Calculated properties

Task: estimate the MACE-MPA-0 (machine-learned potential) result for laurite (RuS2).
Answer: energy of formation -0.56 eV/atom
As measured, RuS2 (Pa-3) has a formation enthalpy of -48.1 kcal/mol, or -0.695 eV/atom (298 K).

Q: What does PET-OMAD-S (machine-learned potential) give for monoclinic Ta2Mo2C3 (C2/m)?
A: The volume is 11.7 Å³/atom.

Q: What does MACE-MPA-0 (machine-learned potential) give for triclinic ordered Na0.75Li0.25H3Si2O6 (P1)?
A: The transverse speed of sound in a polycrystal is 3.613 km/s and the elastic Debye temperature is 533.6 K.

Q: What does HSEsol give for a neutral vacancy on the zinc sublattice (next to 1 Ca, 6 Co and 7 Zn) in monoclinic CaCo5Zn7 (C2) (26-atom supercell)?
A: The density of states within about 0.4 eV of the Fermi level is 0.249 states/eV per atom, the spin polarisation near the Fermi level is 15.36 %, the net spin moment of the cell is 16.18 μB and the largest spin moment on one atom is 2.003 μB.

Task: estimate the LDA result for SbS2 (C2/m).
Answer: calculated band gap 1.00 eV

Task: estimate the r²SCAN+SOC result for Ir substituting for Cu in Cu3AsS4 (P-43m) (1 in 12).
Answer: density of states within about 0.4 eV of the Fermi level 0.340 states/eV per atom

Task: estimate the PBEsol result for lead at the zirconium position in monoclinic ZrS3 (P2_1/m) (1 in every 8 substituted).
Answer: net spin moment of the cell 1.998 μB and largest spin moment on one atom 0.223 μB

Task: estimate the PET-OMAD-S (machine-learned potential) result for monoclinic K4ZnCdPbSn (Cm).
Answer: volume 35.9 Å³/atom

Q: What does HSE06 give for cubic HfU3N4 (Pm-3m) (remark: doubtful)?
A: The highest zone-centre vibration of the computed cell is 475.4 cm⁻¹ and the energy of mixing from UN and HfN in the Fm-3m structure is -4.563 meV/atom.

Q: What does HSE06 give for the (100) surface of stannite-type CuZn2InS4 (8.1 Å thick film)?
A: The calculated band gap is 2.40 eV.

Task: estimate the SevenNet-l3i5 (machine-learned potential) result for trigonal LaHfSbO6 (P312).
Answer: shear modulus (Hill average) 52.06 GPa, Young's modulus (Hill average) 137.1 GPa, elastic constant C11 240.8 GPa, elastic constant C12 119.9 GPa, elastic constant C13 84.30 GPa and elastic constant C33 134.4 GPa

Task: estimate the PBEsol result for triclinic SrCuO4 (P-1).
Answer: volume 12.9 Å³/atom

Q: What does B3LYP give for monoclinic ordered YAgSe0.5S0.5Te (Cm)?
A: The calculated band gap is 2.76 eV.

Task: estimate the rVV10 result for tellurium at the sulfur position in hexagonal ZrSSe (P6_3mc) (1 in every 8 substituted).
Answer: substitution energy 1.45 eV

Task: estimate the BEEF-vdW result for the (100) surface of MoRh2Cu (I4/mmm) (7.7 Å film).
Answer: work function 4.98 eV

Task: estimate the r2SCAN result for a neutral rhodium-on-cobalt antisite defect (next to 11 Co and 1 Rh) in tetragonal RhCo8 (I4/mmm) (Rh-rich environment, 27 atoms per supercell).
Answer: defect formation energy 0.15 eV

Task: estimate the SG4 result for orthorhombic YSc3Sb3Te (Amm2) (remark: doubtful: it includes the strain energy of another functional's geometry).
Answer: energy of formation -1.08 eV/atom

Q: What does r2SCAN give for the (100) surface of monoclinic LiAuS2 (C2/m) (10.1 Å thick film)?
A: The surface energy is 0.23 J/m2.

Task: estimate the HISS result for the (101) surface of tetragonal CaSc2Pt3 (P4/mmm) (12.4 Å thick film).
Answer: work function 3.47 eV

Q: What does PBEsol give for Y3ScAl4 (Im-3m)?
A: The density of states within about 0.4 eV of the Fermi level is 0.460 states/eV per atom, the shear modulus (Hill average) is 38.94 GPa, the Young's modulus (Hill average) is 98.70 GPa, the highest zone-centre vibration of the computed cell is 300.5 cm⁻¹, the energy of mixing from YAl and ScAl in the Pm-3m structure is 25.09 meV/atom and the Poisson's ratio (Hill average) is 0.267.

Q: What does r2SCAN give for a neutral vacancy on the copper sublattice (14-fold site) in cubic Pd5Cu5B2 (F-43m) (24-atom supercell)?
A: The mean outward shift of the defect site's first shell of neighbours is -0.004 Å and the largest shift of a host atom is 0.045 Å.

Q: What does BEEF-vdW give for the (100) surface of AgCuSb (I4/mmm) (8.3 Å film)?
A: The density of states within about 0.2 eV of the Fermi level is 0.405 states/eV per atom.

Q: What does r2SCAN give for rhodium at the niobium position in fergusonite YNbO4 (1 in every 4 substituted)?
A: The substitution energy is 9.30 eV.

Q: What does PET-OMat-S (machine-learned potential) give for Na2PbI4 (Cmmm)?
A: The energy of formation is -1.14 eV/atom.